Simulation summary

Crystal, Space group, Theory, Result
trigonal CaAu2Zn2Ga, "P-3m1, trigonal", r2SCAN meta-GGA, magnitude of e²qQ/h at the Au site 221 MHz; Au NQR frequency ν_NQR (highest line) 110 MHz
orthorhombic NbRuIrPt, "Pmmm, orthorhombic", r2SCAN meta-GGA, magnitude of e²qQ/h at the Ru site 27.5 MHz; Ru NQR frequency ν_NQR (highest line) 7.49 MHz; electric field gradient (EFG) V_zz at iridium nuclei 5.29 ×10²¹ V/m²; Ir quadrupolar asymmetry parameter η_Q 0.16; magnitude of e²qQ/h at the Ir site 104 MHz; Ir NQR frequency ν_NQR (highest line) 52.4 MHz
rhombohedral La6Ru2IrAu, "R3, rhombohedral", r2SCAN meta-GGA, magnitude of e²qQ/h at the Au site 163 MHz; Au NQR frequency ν_NQR (highest line) 81.7 MHz
monoclinic Ba2Pd6AuP, "C2/m, monoclinic", r2SCAN meta-GGA, magnitude of e²qQ/h at the Au site 635 MHz; Au NQR frequency ν_NQR (highest line) 320 MHz
tetragonal La2Pt4AuSb3, "P-4m2, tetragonal", r2SCAN meta-GGA, magnitude of e²qQ/h at the Au site 170 MHz; Au NQR frequency ν_NQR (highest line) 85.0 MHz
monoclinic C16H14AuI3N2S4, "P21/m, monoclinic", r2SCAN+rVV10, magnitude of e²qQ/h at the Au site 642 MHz; Au NQR frequency ν_NQR (highest line) 332 MHz
monoclinic Ba2Au2In3, "C2/m, monoclinic", r2SCAN meta-GGA, magnitude of e²qQ/h at the Au site 215 MHz; Au NQR frequency ν_NQR (highest line) 109 MHz
Pd2Au2Zn5, P-1, r2SCAN meta-GGA, magnitude of e²qQ/h at the Au site 85.1 MHz; Au NQR frequency ν_NQR (highest line) 43.8 MHz
orthorhombic MoIrPt, "Imm2, orthorhombic", r2SCAN meta-GGA, magnitude of e²qQ/h at the Ir site 132 MHz; Ir NQR frequency ν_NQR (highest line) 67.2 MHz; electric field gradient (EFG) V_zz at platinum nuclei -6.26 ×10²¹ V/m²; Pt quadrupolar asymmetry parameter η_Q 0.68
triclinic BaAuS6, "P-1, triclinic", r2SCAN+rVV10, magnitude of e²qQ/h at the Au site 369 MHz; Au NQR frequency ν_NQR (highest line) 188 MHz
Fe2RhAu, I4/mmm, r2SCAN meta-GGA, magnitude of e²qQ/h at the Au site 177 MHz; Au NQR frequency ν_NQR (highest line) 88.4 MHz
hexagonal LaAu2Sn, "P63/mmc, hexagonal", r2SCAN meta-GGA, magnitude of e²qQ/h at the Au site 10.0 MHz; Au NQR frequency ν_NQR (highest line) 5.01 MHz
Hf2Ir2Au, P4/mbm, r2SCAN meta-GGA, magnitude of e²qQ/h at the Ir site 179 MHz; Ir NQR frequency ν_NQR (highest line) 91.5 MHz; electric field gradient (EFG) V_zz at gold nuclei 27.1 ×10²¹ V/m²; Au quadrupolar asymmetry parameter η_Q 0.00; magnitude of e²qQ/h at the Au site 358 MHz; Au NQR frequency ν_NQR (highest line) 179 MHz
rhombohedral ZnNi2IrO6, "R3, rhombohedral", r2SCAN+U, magnitude of e²qQ/h at the Ir site 104 MHz; Ir NQR frequency ν_NQR (highest line) 51.8 MHz
Na2CuHgCl6, P1, r2SCAN+U+rVV10, magnitude of e²qQ/h at the Hg site 372 MHz; Hg NQR frequency ν_NQR (highest line) 186 MHz
MgFeIrO6, P-31c, r2SCAN+U, magnitude of e²qQ/h at the Mg site 0.335 MHz; Mg NQR frequency ν_NQR (highest line) 0.100 MHz; electric field gradient (EFG) V_zz at iron nuclei 0.18 ×10²¹ V/m²